{"compound": "Mn9RuSn2", "space_group": "P-3m1, no. 164", "method": "DFT-r2SCAN", "volume [Å^3/atom]": 15.8}
{"compound": "NiFeSe4", "space_group": "P2/m", "method": "DFT-r2SCAN", "volume [Å^3/atom]": 17.6}